Within r2SCAN+rVV10, Sc/F co-doped SrHfO3 perovskite (1 Sc replacing Hf and 1 F replacing O per 8 f.u.) (zero-stress geometry in P1, lowest-energy atomic arrangement found, axes chosen so that apc ≤ bpc ≤ cpc) (remark: not checked against measurements; includes local shifts around the defects) is found to have a mean Hf polar displacement along the a axis of 0.001 Å, an average Hf polar off-centering along b of 0.019 Å, a polar displacement parallel to c averaged over hafnium sites of 0.004 Å and a formal-charge ionic polarization of 1.5 μC cm⁻².
perovskite SrHfO3 with 1 N for O and 1 F for O in 8 formula units (lowest arrangement found, stress-free, space group P1, pseudocubic axes a ≤ b ≤ c) was studied in PBEsol (remark: not checked against measurements; includes local shifts around the defects), where its mean Hf polar displacement along the a axis equals 0.009 Å, its average Hf polar off-centering along b equals 0.008 Å, its polar displacement parallel to c averaged over hafnium sites equals 0.001 Å and its formal-charge ionic polarization equals 1.5 μC cm⁻².